Computed values

[r²SCAN] ordered LaMg0.5Zn1.5Ga2 (space group No. 115): formation energy from the elements = -0.55 eV/atom
[r²SCAN shifted to the HSE06 gap] Na2TiO3 (space group C2/c): refractive index in the long-wavelength limit = 1.77, high-frequency dielectric constant = 3.12, index of refraction at 589 nm = 1.80, long-wavelength birefringence = 0.124, birefringence Δn at 589 nm = 0.132, V-number = 33
[r²SCAN] Cs2Am(AsO4)2 (space group No. 141): average electron effective mass = 9.80 m_0
[r²SCAN] strontium niobium oxynitride (space group No. 108): average electron effective mass = 0.62 m_0
[r²SCAN] CuTaS2 (space group P63mc): electric field gradient Vzz at Cu = -5.16 ×10²¹ V/m², Cu quadrupolar asymmetry parameter ηQ = 0.00, absolute value of eQV_zz/h at the copper nucleus = 27.4 MHz, highest Cu NQR frequency = 13.7 MHz, electric field gradient Vzz at Ta = -6.37 ×10²¹ V/m², Ta quadrupolar asymmetry parameter ηQ = 0.00
[r²SCAN] La3Zn2Si2 (space group No. 71): bulk modulus = 66 GPa
[r²SCAN] trichromium silicide (space group No. 223): net spin moment = 0.00 μB/atom
[r²SCAN+rVV10] TlErSe2 (space group No. 166): avg. Bader vol. (Tl) = 30.1 Å3, avg. Bader vol. (Er) = 15.6 Å3, avg. Bader vol. (Se) = 32.9 Å3